In₂GaPBi₂ in I-4m2, strained +1.2% in shear between [001] and [110]; GGA-PBEsol; density of states within about 0.2 eV of the Fermi level 0.088 states/eV per atom; energy relative to the unstrained cell 0.338 meV/atom; shear stress 0.289 GPa
NiRhAl₄ in P3m1; SCAN (remark: doubtful: it includes the strain energy of another functional's geometry); formation energy -0.47 eV per atom
Zr₃Ni₄Si₃Ge in Imm2, -3% (001) biaxial strain, out-of-plane dimension fixed; optB86b-vdW; density of states within about 0.4 eV of the Fermi level 0.384 states/eV per atom
RhSnTe in P2₁/c; HSE06 hybrid DFT; shortest distance from Rh to its first shell of neighbours 2.596 Å; longest distance from Rh to its first shell of neighbours 2.688 Å
PtNi in Pmmn; GGA-PBEsol; volume 12.9 Å³ per atom
niobium monosulfide (NbS) in P4/nmm; r2SCAN meta-GGA; density 6.513 g/cm³; mean distance to the nearest neighbour 2.524 Å; lattice constant a 3.389 Å; lattice constant c 5.548 Å; mean distance from the S site to its 4 nearest neighbours 2.524 Å
Ga2Ge2Te7 in C2/m; r2SCAN meta-GGA (remark: doubtful: it includes the strain energy of another functional's geometry); formation energy 0.05 eV per atom
GeSi13 in Cm, at 1 GPa; GFN1-xTB (tight binding); volume 21.9 Å³ per atom
Ru₂Si in Fm-3m; TPSS (remark: doubtful: it includes the strain energy of another functional's geometry); formation energy -0.05 eV per atom
Y₄AsSb₃ in Cmmm; DFT-LDA; density of states within about 0.2 eV of the Fermi level 0.142 states/eV per atom
In₄B₂P₅As in P3m1; GGA-PBEsol; formation energy 0.15 eV per atom
Ti8Al4CN3 in P-3m1, -2% uniaxial strain along [1-100]; DFT-LDA; density of states within about 0.4 eV of the Fermi level 0.437 states/eV per atom
BaSr₂Li₄ in Immm; PET-OMat-S (machine-learned potential) (remark: without LO-TO splitting); highest zone-center phonon 270 cm⁻¹
Y₄Zn₂Al in R-3m; HSE06 hybrid DFT (remark: without LO-TO splitting); highest zone-center phonon 243 cm⁻¹
AsS₂ in C2/m; MGGAC; hole mass (harmonic mean over directions) 0.449 m_e
Ag₃Cu₂NiSn₂ in R3m, under an applied pressure of 4 GPa; DFT-LDA; density of states within about 0.2 eV of the Fermi level 0.312 states/eV per atom